Task: estimate the DFT-LDA result for Ga5AlN5P [P3m1].
Answer: density of electronic states g(E) within roughly 0.4 eV on either side of the Fermi level 0.050 states/eV per atom

Task: estimate the GGA-PBE result for TaWN2 [P3m1].
Answer: mean atomic volume 12.6 Å³/atom